Computed values

aqueous [Fe(C3H2O4)2(H2O)2]⁻ ion, octahedral, sextet, ligand bound by 4 carboxyl O; ligand, in any protonation state: malonate; ωB97M-V/SMD//B3LYP-D4 with no outer waters; intrinsic atomic orbital charge on Fe: 1.91 e; mean intrinsic atomic orbital charge per malonate ligand: -1.56 e; mean intrinsic atomic orbital charge per water ligand: 0.10 e; intrinsic atomic orbital charge on the most positive H: 0.438 e; spin population on Fe: 4.33
aqueous [Fe(C5H7O2)(H2O)4]⁺, octahedral, quintet, ligand bound by 2 carbonyl O; ligand, in any protonation state: acetylacetonate; ωB97M-V/SMD//B3LYP-D4 with no outer waters; intrinsic atomic orbital charge on Fe: 1.42 e; intrinsic atomic orbital charge on the acetylacetonate ligand: -0.74 e; mean intrinsic atomic orbital charge per water ligand: 0.08 e; intrinsic atomic orbital charge on the most positive H: 0.432 e; spin population on Fe: 3.77
[Fe(C4H3O6)(H2O)3] in aqueous solution, octahedral, sextet, ligand bound by 1 alcohol O and 2 carboxyl O, protonated at alcohol O; ligand, in any protonation state: L-tartrate; ωB97M-V/SMD//B3LYP-D4 with no outer waters; intrinsic atomic orbital charge on Fe: 1.88 e; intrinsic atomic orbital charge on the L-tartrate ligand: -2.21 e; mean intrinsic atomic orbital charge per water ligand: 0.11 e; intrinsic atomic orbital charge on the most positive H: 0.445 e; spin population on Fe: 4.29
dication [Fe(C3H6NO3)(H2O)4]²⁺ in water, octahedral, sextet, ligand bound by 1 alcohol O and 1 carboxyl O, protonated at amine N; ligand, in any protonation state: L-serinate; ωB97M-V/SMD//B3LYP-D4 with no outer waters; intrinsic atomic orbital charge on Fe: 1.88 e; intrinsic atomic orbital charge on the L-serinate ligand: -0.33 e; mean intrinsic atomic orbital charge per water ligand: 0.11 e; intrinsic atomic orbital charge on the most positive H: 0.445 e; spin population on Fe: 4.28
dication [Fe(C6H5O2)(H2O)4]²⁺ in water, octahedral, sextet, ligand bound by 1 phenolic O and 1 phenolic OH, protonated at coordinated phenolic O; ligand, in any protonation state: catecholate; ωB97M-V/SMD//B3LYP-D4 with no outer waters (remark: a ligand is largely a radical, so the oxidation state is only formal); intrinsic atomic orbital charge on Fe: 1.50 e; intrinsic atomic orbital charge on the catecholate ligand: 0.10 e; mean intrinsic atomic orbital charge per water ligand: 0.10 e; intrinsic atomic orbital charge on the most positive H: 0.456 e; spin population on Fe: 3.85
dication [Fe(NH3)(OH)(H2O)4]²⁺ in water, octahedral sextet, five unpaired electrons; ωB97M-V/SMD//B3LYP-D4 with no outer waters; intrinsic atomic orbital charge on Fe: 1.90 e; intrinsic atomic orbital charge on the ammonia ligand: 0.19 e; mean intrinsic atomic orbital charge per water ligand: 0.12 e; intrinsic atomic orbital charge on the hydroxide ligand: -0.55 e; intrinsic atomic orbital charge on the most positive H: 0.448 e; spin population on Fe: 4.30
aqueous [FeF4(H2O)2]⁻ ion, octahedral sextet, five unpaired electrons; ωB97M-V/SMD//B3LYP-D4 with no outer waters; intrinsic atomic orbital charge on Fe: 1.97 e; mean intrinsic atomic orbital charge per F ligand: -0.78 e; mean intrinsic atomic orbital charge per water ligand: 0.07 e; intrinsic atomic orbital charge on the most positive H: 0.427 e; spin population on Fe: 4.35
[Fe(C4H4O6)(H2O)3] in aqueous solution, octahedral, quintet, ligand bound by 1 alcohol OH and 2 carboxyl O, protonated at alcohol O and coordinated alcohol O; ligand, in any protonation state: L-tartrate; ωB97M-V/SMD//B3LYP-D4 with no outer waters; intrinsic atomic orbital charge on Fe: 1.42 e; intrinsic atomic orbital charge on the L-tartrate ligand: -1.68 e; mean intrinsic atomic orbital charge per water ligand: 0.09 e; intrinsic atomic orbital charge on the most positive H: 0.434 e; spin population on Fe: 3.78
[Fe(OH)3(H2O)3] in aqueous solution, distorted octahedral, sextet; ωB97M-V/SMD//B3LYP-D4 with no outer waters; intrinsic atomic orbital charge on Fe: 1.85 e; mean intrinsic atomic orbital charge per water ligand: 0.08 e; mean intrinsic atomic orbital charge per hydroxide ligand: -0.69 e; intrinsic atomic orbital charge on the most positive H: 0.428 e; spin population on Fe: 4.26
aqueous-phase [Fe(C6H5N3)(H2O)5]3+, octahedral, sextet, ligand bound by 1 ring N, protonated at ring N; ligand, in any protonation state: benzotriazole; ωB97M-V/SMD//B3LYP-D4 with no outer waters; intrinsic atomic orbital charge on Fe: 2.00 e; intrinsic atomic orbital charge on the benzotriazole ligand: 0.22 e; mean intrinsic atomic orbital charge per water ligand: 0.16 e; intrinsic atomic orbital charge on the most positive H: 0.460 e; spin population on Fe: 4.40
aqueous [Fe(C2H5N4)(OH)(H2O)4]³⁺, octahedral, sextet, ligand bound by 1 ring N, protonated at ring N ×2; ligand, in any protonation state: 3-amino-1,2,4-triazole; ωB97M-V/SMD//B3LYP-D4 with no outer waters; intrinsic atomic orbital charge on Fe: 1.90 e; intrinsic atomic orbital charge on the 3-amino-1,2,4-triazole ligand: 1.11 e; mean intrinsic atomic orbital charge per water ligand: 0.13 e; intrinsic atomic orbital charge on the hydroxide ligand: -0.52 e; intrinsic atomic orbital charge on the most positive H: 0.449 e; spin population on Fe: 4.30
aqueous [Fe(C3H5NO2S)(H2O)3]⁺, octahedral, sextet, ligand bound by 1 amine N, 1 carboxyl O and 1 thiol S; ligand, in any protonation state: L-cysteinate; ωB97M-V/SMD//B3LYP-D4 with no outer waters (remark: a ligand is largely a radical, so the oxidation state is only formal); intrinsic atomic orbital charge on Fe: 1.73 e; intrinsic atomic orbital charge on the L-cysteinate ligand: -1.05 e; mean intrinsic atomic orbital charge per water ligand: 0.11 e; intrinsic atomic orbital charge on the most positive H: 0.446 e; spin population on Fe: 4.18
aqueous-phase [Fe(CH4N2O)(H2O)5]3+, octahedral, sextet, ligand bound by 1 carbonyl O; ligand, in any protonation state: urea; ωB97M-V/SMD//B3LYP-D4 with no outer waters; intrinsic atomic orbital charge on Fe: 1.99 e; intrinsic atomic orbital charge on the urea ligand: 0.26 e; mean intrinsic atomic orbital charge per water ligand: 0.15 e; intrinsic atomic orbital charge on the most positive H: 0.457 e; spin population on Fe: 4.38
[Fe(C6H6O7)(H2O)4]+ in aqueous media, octahedral, sextet, ligand bound by 1 alcohol O and 1 carboxyl O, protonated at carboxyl O ×2; ligand, in any protonation state: citrate; ωB97M-V/SMD//B3LYP-D4 with no outer waters; intrinsic atomic orbital charge on Fe: 1.88 e; intrinsic atomic orbital charge on the citrate ligand: -1.24 e; mean intrinsic atomic orbital charge per water ligand: 0.09 e; intrinsic atomic orbital charge on the most positive H: 0.446 e; spin population on Fe: 4.28
dication [Fe(CH3S)(H2O)5]²⁺ in water, octahedral, sextet, ligand bound by 1 thiol S; ligand, in any protonation state: methanethiolate; ωB97M-V/SMD//B3LYP-D4 with no outer waters (remark: a ligand is largely a radical, so the oxidation state is only formal); intrinsic atomic orbital charge on Fe: 1.61 e; intrinsic atomic orbital charge on the methanethiolate ligand: -0.14 e; mean intrinsic atomic orbital charge per water ligand: 0.11 e; intrinsic atomic orbital charge on the most positive H: 0.445 e; spin population on Fe: 4.03
[FeCl(H2O)5]+ in aqueous media, OC-6 geometry, quintet; ωB97M-V/SMD//B3LYP-D4 with no outer waters; intrinsic atomic orbital charge on Fe: 1.39 e; intrinsic atomic orbital charge on the Cl ligand: -0.78 e; mean intrinsic atomic orbital charge per water ligand: 0.08 e; intrinsic atomic orbital charge on the most positive H: 0.431 e; spin population on Fe: 3.78